Calculated properties

We ran r2SCAN meta-GGA on an extra Nb atom in amorphous Pd80Si20 (relaxed from the largest voids, mean over sites) (remark: a learned potential made the glass) and found that its Bader charge of Nb (at rest) is 1.53 e, its Bader volume of Nb (at rest) is 12.5 Å³, its magnetic moment of Nb (at rest) is 0 μB and its distance from Nb to its nearest atom (at rest) is 2.47 Å.